First-principles data

At the r2SCAN+rVV10 level, a slab model of the orthorhombic Pca21 Hf$_{0.5}$Zr$_{0.5}$O$_2$ (011) surface (free-standing, 8 cation layers) (polar axis c, Hf and Zr in alternate planes, in-plane lattice relaxed, with areas as cut, bare, faces named by its polarization as cut) (remark: not checked against measurements; the film left that phase as it relaxed, and what it became depends on the search) shows a mean nearest-neighbor cation–anion distance in cation layer 1 from the polarization's positive face of 2.108 Å, a mean nearest-neighbor cation–anion distance in cation layer 2 from the polarization's positive face of 2.137 Å, a mean nearest-neighbor cation–anion distance in cation layer 3 from the polarization's positive face of 2.122 Å, a mean nearest-neighbor cation–anion distance in cation layer 4 from the polarization's positive face of 2.126 Å, a mean nearest-neighbor cation–anion distance in cation layer 5 from the polarization's positive face of 2.126 Å and a mean nearest-neighbor cation–anion distance in cation layer 6 from the polarization's positive face of 2.122 Å.
According to r2SCAN+rVV10, a slab model of the tetragonal HfO$_2$ (101) surface (P42/nmc, free-standing, 2 cation layers) (indexed on a 3.6 × 3.6 × 5.2 Å cell, in-plane lattice relaxed, with areas as cut, bare) (remark: not checked against measurements; the film left that phase as it relaxed, and what it became depends on the search) has an average bond length in cation layer 1 from the surface (averaged over both surfaces) of 2.140 Å.
At the r2SCAN+rVV10 level, a free-standing (100) film of 5 cation layers cut from monoclinic (P21/c) ZrO2 (bare) (remark: not checked against measurements) shows an avg. bond length (cation layer no. 1 from the higher-vacuum-level surface) of 2.086 Å, an avg. bond length (cation layer no. 2 from the higher-vacuum-level surface) of 2.140 Å, an avg. bond length (cation layer no. 3 from the higher-vacuum-level surface) of 2.142 Å, an avg. bond length (cation layer no. 4 from the higher-vacuum-level surface) of 2.157 Å and an avg. bond length (cation layer no. 5 from the higher-vacuum-level surface) of 2.054 Å.
At the r2SCAN+rVV10 level, the 5-cation-layer rutile (P42/mnm) TiO$_2$(001) slab in vacuum (bare) (remark: not checked against measurements) shows an average bond length in cation layer 1 from the surface (averaged over both surfaces) of 1.825 Å, an average bond length in cation layer 2 from the surface (averaged over both surfaces) of 1.952 Å and an average bond length in cation layer 3 from the surface (averaged over both surfaces) of 1.912 Å.